Computed values

Calculations on a neutral vacancy on the gold sublattice (next to 1 Ag, 5 Au, 3 In and 1 Sb) in monoclinic AgAu6In2Sb (space group Cm, monoclinic) (30 atoms per supercell) with r2SCAN meta-GGA yield a density of states within about 0.4 eV of the Fermi level of 0.309 states/eV per atom.
With MS2, we obtain for orthorhombic Cr7MoTa4 (space group Cmm2, orthorhombic) (near configuration) a density of states within about 0.4 eV of the Fermi level of 0.957 states/eV per atom.
With r2SCAN+D3(BJ)-ATM, we obtain for trigonal NTaW (space group P31m, trigonal) a volume of 13 Å³ per atom.
With HSE06 hybrid DFT, we obtain for a (11-20) film of PdScSi (slab thickness of about 11 Å, indexed in the ordered cell, Pd atoms nearest the surface replaced with Au) a calculated band gap of 0.0 eV.
Calculations on the (001) surface of Y5Bi4S (space group I4/m) (6.1 Å film) with r2SCAN meta-GGA yield a surface energy of 0.5 J/m².
With r2SCAN meta-GGA, we obtain for a neutral Cd vacancy (next to 2 Se and 2 Te) in Cd2Zn2SeTe3 (space group Pm) (32-atom cell) a mean outward shift of the defect site's first shell of neighbours of -0.190 Å and a largest shift of a host atom of 0.274 Å.
With DFT (PBEsol), we obtain for the (100) surface of Fe3Ni2 (space group Pmna) (8.0 Å film) a surface energy of 2.5 J/m².
Calculations on a platinum-for-gold substitution (5-fold site) in tetragonal Au3Ge4La2Pd (space group P4mm, tetragonal) (on 1 of 12 sublattice sites) with r2SCAN meta-GGA yield a lattice constant a of 4.457 Å, a lattice constant c of 10.32 Å, a mean distance from the doped site to its 5 nearest neighbours of 2.511 Å and a change in volume per atom of -0.576 %.
With BLYP, we obtain for a neutral vacancy on the phosphorus sublattice (site 1 of 5) in orthorhombic AsGaIn5P5 (space group Pmm2, orthorhombic) (24-atom supercell, referenced to the pure elements) (remark: doubtful: it includes the strain energy of another functional's geometry) a formation energy of 1.6 eV.
Calculations on tetragonal ordered Zr0.8Ti0.2In (space group P4/mmm, tetragonal) with r2SCAN meta-GGA yield a lattice constant a of 3.113 Å, a lattice constant c of 22.01 Å, a density of 7.683 g/cm³, a mean distance to the nearest neighbour of 3.078 Å and a shortest distance between two atoms of 2.995 Å.
Calculations on a nickel-for-copper substitution in hexagonal Co5Cu2Ru (space group P-6m2, hexagonal) (Ni doping level: 12.5%) with DFT (PBEsol) yield a density of states within about 0.4 eV of the Fermi level of 1.027 states/eV per atom, a spin polarisation near the Fermi level of -33.57 %, a net spin moment of the cell of 31.78 μB and a largest spin moment on one atom of 1.631 μB.
With PET-OMAD-S (machine-learned potential), we obtain for the (001) surface of Li2O (space group P42/mnm) (9.2 Å film) a surface energy of 1.2 J/m².